First-principles data

Experimentally, SiO2 (amorphous) has an ionisation energy of 9.4 eV.
Task: estimate the HSE06@PBE result for the (110) surface of stishovite (SiO2) [P42/mnm] (9.0 Å film).
Answer: valence band maximum below the vacuum level 9.13 eV